Formula; Space group; Case; Theory; Remark; Result
CoSi; P213; unsupported 1.75-nm-thick nanosheet with (100) faces, made, thickness 32 atomic layers, each face terminated by Co and Si and cut 0.87 Å above the subsurface Co/Si layer, ordered N adatoms on the top face only, areal density 5.2 nm⁻²; r²SCAN; "magnetic here, unlike the bulk, perhaps spuriously; functionals differ widely on its moments"; "largest atomic magnetic moment 0.86 μB; lowest atomic magnetic moment (negative if opposed to the largest) -0.63 μB; net sum of the atomic magnetic moments (per 33-atom cell) 1.71 μB"
MoP; P-6m2; free-standing 0.65 nm thick (11-20) film, 4 atomic layers, with 5.6 O atoms/nm² adsorbed in an ordered layer on the top face; PBEsol on rescaled r²SCAN geometries; "a lower magnetic state may have been missed; functionals differ widely on its moments"; largest atomic magnetic moment 0.00 μB
TiN; Fm-3m; (100) cleavage through a layer of substitutional Cr on Ti sites, 2.79 Cr/nm² (1 per 4 in-plane primitive cells), charge-neutral cell, cleaved between planes 2.12 Å apart, Ti and N in the outermost layer of both faces; r²SCAN; -; "largest atomic magnetic moment (at a rigid opening of 2.2 Å) 2.80 μB; largest atomic magnetic moment (rigidly separated, far apart) 2.84 μB"
VSi2; P6222; suspended 0.61 nm diameter [0001]-oriented nanowire, wire stoichiometry V5Si10, 15 atoms in the 1D unit cell; RPBE on rescaled r²SCAN geometries; "partly reconstructed from the ideal cut; functionals differ widely on its moments; its moments gain little, and may vanish with more k-points"; "largest atomic magnetic moment 0.56 μB; lowest atomic magnetic moment (negative if opposed to the largest) -0.03 μB; net sum of the atomic magnetic moments (per 15-atom cell) 0.74 μB"
Re; P63/mmc; suspended 0.46 nm diameter [0001]-oriented nanowire, 5 atoms per unit cell; PBEsol on rescaled r²SCAN geometries; the relaxation wasn't fully converged; "largest atomic magnetic moment 0.38 μB; lowest atomic magnetic moment (negative if opposed to the largest) -0.05 μB; net sum of the atomic magnetic moments (per 5-atom cell) 0.74 μB"
Ti; P63/mmc; unsupported 5.1-nm-thick nanosheet with (0001) faces, made, 22-layer slab; PBEsol on rescaled r²SCAN geometries; functionals differ widely on its moments; "largest atomic magnetic moment 0.11 μB; lowest atomic magnetic moment (negative if opposed to the largest) -0.11 μB; net sum of the atomic magnetic moments (per 22-atom cell) 0.00 μB"
NbSi2; P6222; suspended 1.08 nm diameter [2-1-10]-oriented nanowire, wire stoichiometry Nb10Si20, 30 atoms in the 1D unit cell; r²SCAN; "partly reconstructed from the ideal cut; magnetic here, unlike the bulk, perhaps spuriously; functionals differ widely on its moments; its moments gain little, and may vanish with more k-points"; "largest atomic magnetic moment 0.21 μB; lowest atomic magnetic moment (negative if opposed to the largest) 0.00 μB; net sum of the atomic magnetic moments (per 30-atom cell) 0.46 μB"
OsAl; Pm-3m; suspended 0.83 nm diameter [100]-oriented nanowire, wire stoichiometry Al6Os6, 12 atoms in the 1D unit cell; RPBE on rescaled r²SCAN geometries; "functionals differ widely on its moments; its moments gain little, and may vanish with more k-points"; largest atomic magnetic moment 0.00 μB
Mo3Al; Pm-3n; free-standing 0.44 nm diameter [110] nanowire, 7 atoms per repeat, as Al2Mo5; PBEsol on rescaled r²SCAN geometries; functionals differ widely on its moments; "largest atomic magnetic moment 0.41 μB; lowest atomic magnetic moment (negative if opposed to the largest) -0.41 μB; net sum of the atomic magnetic moments (per 7-atom cell) 0.05 μB"
Al3Ti; I4/mmm; unsupported 0.91-nm-thick nanosheet with (112) faces, made, D0₂₂ structure, 4 atomic layers; r²SCAN; "magnetic here, unlike the bulk, perhaps spuriously; functionals differ widely on its moments"; "largest atomic magnetic moment 0.51 μB; lowest atomic magnetic moment (negative if opposed to the largest) -0.12 μB; net sum of the atomic magnetic moments (per 16-atom cell) 0.78 μB"
Co; P63/mmc; free-standing 1.19 nm thick (0001) film, 6 atomic layers, with 9.6 O atoms/nm² adsorbed in an ordered layer on the top face; r²SCAN on rescaled PBEsol geometries; -; "largest atomic magnetic moment 1.95 μB; lowest atomic magnetic moment (negative if opposed to the largest) 0.09 μB; net sum of the atomic magnetic moments (per 13-atom cell) 21.76 μB"
NbAs; I41md; unsupported 1.73-nm-thick nanosheet with (100) faces, made, 10-layer slab; PBEsol on rescaled r²SCAN geometries; functionals differ widely on its moments; largest atomic magnetic moment 0.00 μB
TaP; I41md; suspended 2.05 nm diameter [100]-oriented nanowire, wire stoichiometry Ta35P35, 70 atoms in the 1D unit cell; RPBE on rescaled r²SCAN geometries; partly reconstructed from the ideal cut; "largest atomic magnetic moment 0.38 μB; lowest atomic magnetic moment (negative if opposed to the largest) -0.30 μB; net sum of the atomic magnetic moments (per 70-atom cell) 0.03 μB"
Al3Zr; I4/mmm; suspended 0.56 nm diameter [110]-oriented nanowire, D0_23, 8-atom axial repeat (Al6Zr2); RPBE on rescaled r²SCAN geometries; partly reconstructed from the ideal cut; "largest atomic magnetic moment 0.32 μB; lowest atomic magnetic moment (negative if opposed to the largest) -0.01 μB; net sum of the atomic magnetic moments (per 8-atom cell) 0.66 μB"
HfN; Fm-3m; suspended 0.43 nm diameter [110]-oriented nanowire, wire stoichiometry Hf2N2, 4 atoms in the 1D unit cell; PBEsol on rescaled r²SCAN geometries; another spin state competes; "largest atomic magnetic moment 0.33 μB; lowest atomic magnetic moment (negative if opposed to the largest) -0.33 μB; net sum of the atomic magnetic moments (per 4-atom cell) 0.00 μB"
Os2Al3; I4/mmm; suspended 0.63 nm diameter [100]-oriented nanowire, wire stoichiometry Al4Os3, 7 atoms in the 1D unit cell; PBEsol on rescaled r²SCAN geometries; functionals differ widely on its moments; "largest atomic magnetic moment 0.12 μB; lowest atomic magnetic moment (negative if opposed to the largest) 0.00 μB; net sum of the atomic magnetic moments (per 7-atom cell) 0.27 μB"